* In2CaAs [Amm2]: r²SCAN+rVV10 Fermi-level density of states 0.35 per eV per atom
* β-ZrNBr: r²SCAN+rVV10 C11 173 GPa, C12 72.8 GPa, C13 16.1 GPa, C33 48.5 GPa, C44 10.2 GPa, C14 0.4 GPa
* ZnZrF6 [R-3]: r2SCAN meta-GGA magnitude of CQ(Zr) 2.53 MHz, highest nuclear quadrupole resonance frequency of zirconium 0.758 MHz, electric field gradient (EFG) Vzz at fluorine nuclei 7.03 ×10²¹ V/m², F quadrupolar asymmetry parameter ηQ 0.13
* Ce2TlK3Se6 [C2/m]: r²SCAN with spin–orbit coupling spin-splitting energy ΔE (VB) 0.00 meV, linear spin-splitting coefficient for holes 0.00 eV Å, spin-splitting energy ΔE (CB) 0.00 meV, conduction-band spin-splitting constant α 0.00 eV Å
* Pt14MoNb [P4/mmm]: r2SCAN meta-GGA reflectance at a wavelength of 450 nm 68 %, reflectance at a wavelength of 550 nm 70 %, reflectance at a wavelength of 633 nm 72 %, reflectance at a wavelength of 650 nm 72 %
* Sm2Ru3Ge5 [Ibam]: r2SCAN meta-GGA imaginary part of the interband dielectric function at 3 eV 14, imaginary part of the interband dielectric function at 5 eV 11
* Bi4Mg2Ba3 [C2/m]: r²SCAN+rVV10 enthalpy of formation -0.93 eV per atom
* AlZn4Cu3Ca2 [P-4m2]: r2SCAN meta-GGA C11 88.6 GPa, C12 43.9 GPa, C13 74.0 GPa, C33 91.2 GPa, C44 30.3 GPa, C66 21.7 GPa
* Zr8C3N2 [C2/m]: r2SCAN meta-GGA Zr 4d electron count per atom (filled states) 2.8, occupied Zr 4d band centre relative to EF -2.60 eV, C 2p electron count per atom (filled states) 3.3, occupied C 2p band centre relative to EF -3.37 eV, N 2p electron count per atom (filled states) 4.1, occupied N 2p band centre relative to EF -4.87 eV
* cubic Laves phase Ni2Yb: r2SCAN meta-GGA average Bader volume of Yb 14.5 Å3, average Bader volume of Ni 14.7 Å3
* Ca8Rh3Au2 [Cmmm]: r2SCAN meta-GGA C11 69.1 GPa, C12 20.9 GPa, C13 44.5 GPa, C22 83.8 GPa, C23 21.6 GPa, C33 69.6 GPa
* FrAsTeO6 [P312]: r²SCAN shifted to the HSE06 gap static index of refraction (electronic only) 1.75, optical dielectric constant 3.06, real part of the complex refractive index at 589 nm 1.77, long-wavelength Δn 0.054, optical anisotropy Δn (589 nm) 0.058, Abbe no. 45
* SnCo5La12 [Immm]: r2SCAN meta-GGA average Bader charge of La 0.77 e, average Bader charge of Co -1.47 e, average Bader charge of Sn -1.88 e
* Co2K3Cl2F5 [Imm2]: r²SCAN+U shifted to the HSE06 gap index of refraction for a-polarized light (589 nm) 1.57, refractive index along the b axis at 589 nm 1.61, refractive index for 589 nm light polarised parallel to the c-axis 1.57
* MnPtGa [P-62m]: r2SCAN meta-GGA imaginary part of the interband dielectric function at 0.5 eV 68, imaginary part of the interband dielectric function at 0.75 eV 64, imaginary part of the interband dielectric function at 1 eV 30, imaginary part of the interband dielectric function at 1.25 eV 18, imaginary part of the interband dielectric function at 1.5 eV 15, imaginary part of the interband dielectric function at 2 eV 16
* PbUTe2O8 [P21/c]: r²SCAN+rVV10 Pb 6s electron count per atom (filled states) 1.9, occupied Pb 6s band center relative to the valence band maximum -4.97 eV, Pb 6p electron count per atom (filled states) 0.9, occupied Pb 6p band center relative to the valence band maximum -2.99 eV, U 6d electron count per atom (filled states) 1.7, occupied U 6d band center relative to the valence band maximum -3.65 eV
* PrLa4N5 [Immm]: r2SCAN meta-GGA conduction-band density-of-states effective mass 0.62 mₑ, 300 K effective density of conduction-band states NC 1.2e+19 cm^-3, energy separation to the next conduction band 0.17 eV, effective mass of a hole (m*h) 0.71 mₑ, valence band DOS mass 1.4 mₑ, valence band effective density of states Nv at 300 K 4.1e+19 cm^-3
* Sn2NpTl3Te6 [C2/m]: r²SCAN+rVV10 DOS(EF) (with SOC) 0.57 per eV per atom
* Zn5Pt6Si [Immm]: r2SCAN meta-GGA imaginary part of the interband dielectric function at 0.5 eV 27, imaginary part of the interband dielectric function at 0.75 eV 22, imaginary part of the interband dielectric function at 1 eV 38, imaginary part of the interband dielectric function at 1.25 eV 25, imaginary part of the interband dielectric function at 1.5 eV 17, imaginary part of the interband dielectric function at 2 eV 12
* Tl3Bi2InTe6 [C2/m]: r²SCAN+rVV10 In 5s electron count per atom (filled states) 1.1, occupied In 5s band center relative to the valence band maximum -5.95 eV, In 5p electron count per atom (filled states) 1.8, Te 5s electron count per atom (filled states) 1.8, occupied Te 5s band center relative to the valence band maximum -10.98 eV, Te 5p electron count per atom (filled states) 4.3
* C13H12O2S2 [P-1]: r2SCAN meta-GGA r²SCAN bandgap excluding SOC 3.43 eV
* Cu4Pd4Fe [I4/mmm]: r2SCAN meta-GGA CIELAB lightness 85, CIELAB a* -1, b* coordinate in CIELAB colour space 4, C* value in CIELAB color space 4
* Hf5AgSn3 [P63/mcm]: r2SCAN meta-GGA Hf 5d electron count per atom (filled states) 3.2, occupied Hf 5d band centre relative to EF -1.97 eV, Ag 4d electron count per atom (filled states) 9.7, occupied Ag 4d band centre relative to EF -5.62 eV, Sn 5s electron count per atom (filled states) 1.3, occupied Sn 5s band centre relative to EF -8.13 eV
* Al2La3I2 [C2/m]: r²SCAN+rVV10 I 5p electron count per atom (filled states) 5.2, occupied I 5p band centre relative to EF -4.67 eV